Calculated properties

Task: estimate the r2SCAN meta-GGA result for Zr3Co8Cu (R3m).
Answer: highest magnetic moment on any atom 1.59 μB, μ_0M 0.68 T, abs((N_↑ − N_↓)/(N_↑ + N_↓)) at E_F 40 % and energy of the lowest non-ferromagnetic order relative to the ferromagnetic state 6.8 meV per magnetic atom